First-principles data

Task: estimate the PBEsol result for Zr4InBi (space group Cmmm).
Answer: atomic volume 22.3 Å³/atom

Task: estimate the HSE06 result for a (010) slab of eta-AuSn$_{4}$ (space group Ccce) (17.6 Å thick).
Answer: theoretical band-gap energy 0.00 eV

Task: estimate the r2SCAN result for a (110) slab of RuPdZnGa (space group F$\bar{4}$3m) (6.4 Å thick).
Answer: workfunction 4.79 eV

Q: What does r2SCAN give for a (110) slab of Y$_{4}$CN (space group Imma) (7.5 Å thick)?
A: The surface energy γ is 0.97 J/m².